formula & case & functional & remark & result \\
\hline
slab model of the tetragonal ZrO₂ (100) surface (P42/nmc, free-standing, 8 cation layers) & indexed on a 3.6 × 3.6 × 5.2 Å cell, at -1.5% biaxial strain, bare & r2SCAN+rVV10 & not checked against measurements & σ11 for bulk material strained to match the film (axis 1 along the 5.13 Å in-plane cell edge, tension positive) -5.39 GPa; in-plane stress perpendicular to the 5.13 Å cell edge in the bulk crystal at the same strain (tensile positive) -4.33 GPa; magnitude of the in-plane shear component of the bulk stress tensor at the same strain (x along the 5.13 Å cell vector) 0.04 GPa \\
free-standing (100) slab of monoclinic (P21/c) Hf₀.₅Zr₀.₅O₂ with 6 cation layers & Hf and Zr in alternate planes, at -1.5% biaxial strain, bare & r2SCAN+rVV10 & not checked against measurements & σ11 for bulk material strained to match the film (axis 1 along the 5.13 Å in-plane cell edge, tension positive) -7.21 GPa; in-plane stress perpendicular to the 5.13 Å cell edge in the bulk crystal at the same strain (tensile positive) -4.58 GPa; magnitude of the in-plane shear component of the bulk stress tensor at the same strain (x along the 5.13 Å cell vector) 0.02 GPa; diagonal component of the surface stress tensor along the 5.13 Å cell edge (tension positive) 1.57 N/m; surface stress in the in-plane direction orthogonal to the 5.13 Å edge of the surface cell (positive values tensile) -0.86 N/m; absolute shear surface stress along the 5.13 Å lattice vector 0.00 N/m \\